DFT results

r2SCAN+rVV10 gives gold (100) surface, bare before adsorption, with 8.9 × 10¹⁴ H atoms/cm² adsorbed (1.34 nm² slab cell) an initial-state mean Bader charge of the surface gold atoms that go on to bond 1 added H of -0.05 e, an average Bader charge on surface Au atoms with 1 added H, after surface modification of 0.03 e, a ⟨d(Au–Au)⟩ of the intact back bonds before modification for surface Au bonded to 1 of the added H atoms of 2.891 Å and a mean Au–Au back-bond length after modification, intact back bonds of surface Au bonded to 1 added H of 2.895 Å.
transition-state theory on RPBE//r2SCAN+rVV10 predicts that the reaction Et* → CH2=CH2* + H* (ligand's decomposition on a metal; following C2H6 → Et* + H) on uncovered Pt(111) surface (in-plane supercell area 1.07 nm²) (remark: its electronic state is in doubt) has a log10 k (k in s⁻¹) at 100 °C of 2.3, a log10 k (k in s⁻¹) at 200 °C of 4.5, a log10 k (k in s⁻¹) at 300 °C of 5.9 and a log10 k (k in s⁻¹) at 400 °C of 6.9.
DD-PBE0 on HSE06 geometries predicts that substitutional Ru on the Ti site (RuTi) in antiferrodistortive SrTiO₃ (charge -1, spin 1/2, about C4h symmetry, nucleus: Ti with 6 O at 1.90 to 1.99 Å, 3.88 Å from the atom with the most spin, mean of 4 alike) (remark: some of the distortion may be the host's own) has a N↑ − N↓ in the atom's Voronoi cell of 0.004 electrons.
r²SCAN predicts that substitutional Ba on the Al site (BaAl) in cubic GaAl₃P₄ (P-43m) (atomically ordered alloy) has a number of unpaired electrons (q = 0) of 1 and a number of unpaired electrons (q = -1) of 0.0.
r2SCAN+rVV10 + harmonic transition-state theory on rescaled rev-vdW-DF2 geometries and vibrations predicts that O out-diffusion at the Si/Ti-terminated C54-TiSi₂(131) surface (axes a < b < c, the most weakly bound atom of an adsorbed layer of 5.4 O atoms/nm² (4 per cell), with the others left on the surface, from its most stable site up to 2.15 Å deep to that on the surface) (remark: not checked against measurements; metastable, as a structure with another adatom moved lies lower; a lower route may have been missed; the saddle leads to a state with another adatom moved) has a log₁₀[k(200 °C)/s⁻¹] of 11.6, a log₁₀[k(300 °C)/s⁻¹] of 11.9 and a log₁₀[k(400 °C)/s⁻¹] of 12.0.
LAK on r2SCAN geometries predicts that an O atom (bonded to 3 Ga; 2.84 Å from the defect) at an O vacancy holding one H (charge -1; as H on metal; the missing O was bonded to 1 In, 2 Ga and 1 Zn; nearest metals Ga at 1.7 Å, Zn at 2.1 Å, In at 2.3 Å, Ga at 2.6 Å and Ga at 3.4 Å) in amorphous 1:4:1 indium-gallium-zinc oxide (remark: such values missed their lab check; a learned potential made the glass; metals trap two of the electrons, and in HSE06 such forms are almost never as stable as charge +1; includes a lasting rearrangement of the glass) has a ¹⁷O quadrupolar coupling constant C_Q of 5.19 MHz.
rev-vdW-DF2 gives the band of the Ru-O stretch of O bonded to three Ru and Ti (the lower in wavenumber of 2 such; 2 modes per cell) at the reacting site after the step Ti(NMe2)4 → Ti(NMe2)3* + NMe2* on Ru(0001) with hcp-site O at one-quarter-monolayer coverage in a (2×2) arrangement (1.0 nm² per periodic cell) (remark: the product may have lower forms) an average length of the stretching bonds of 2.096 Å.
ωB97X-D3(BJ) gives gaseous Ti(OMe)4(NHMe2) (name: (dimethylamine)tetramethoxotitanium) a shortest Ti–O bond length (central atom to ligand) of 1.820 Å, a longest centre–ligand distance r_max(Ti–O) of 1.833 Å, a R_Ti–N of 2.324 Å, a minimum bond angle θ(N–Ti–O) of 83 deg, a largest N–Ti–O bond angle of 179 deg and a smallest oxygen–titanium–oxygen angle of 95 deg.